At the DFT (r2SCAN) level, Sn_Ge-N_Ge in Ge (at the measured lattice, charge +1, C3v symmetry, local vibrational mode: the highest of 2) shows an isotopic shift in harmonic frequency on replacing the defect's ¹⁴N with ¹⁵N of -13.0 1/cm.

At the DFT (r2SCAN) level, O on As's site next to Si on Al's site in zinc-blende AlAs in F-43m (charge 0, C3v symmetry, local vibrational mode: the 5th highest of 8, shared by the defect's O and Si, in a phonon gap) (remark: its lab check passed, but had no case like this) shows a ν_harm(¹⁸O) − ν_harm(¹⁶O) for isotopic substitution of the defect O of -5.5 1/cm and a ²⁸Si→³⁰Si isotope shift of the harmonic frequency for the defect's Si atom of -3.0 1/cm.

At the DFT (r2SCAN) level, Y_Al-B_Al in AlN (charge -1, Cs symmetry, local vibrational mode: the 2nd highest of 3, mostly of atoms other than the defect's B, in a phonon gap) (remark: its lab check passed, but had no case like this) shows a change in harmonic vibrational frequency upon ¹⁵N labeling of one ¹⁴N located 1.60 Å from the B of the defect of -7.2 1/cm.

According to DFT (r2SCAN), W_Mo-C_S in 2H-MoS2 in P6_3/mmc (2H polytype, at the measured lattice, charge -1, Cs symmetry, local vibrational mode: the 2nd highest of 3) has a ¹²C→¹³C isotope shift of the harmonic frequency for the defect's C atom of -20.7 1/cm.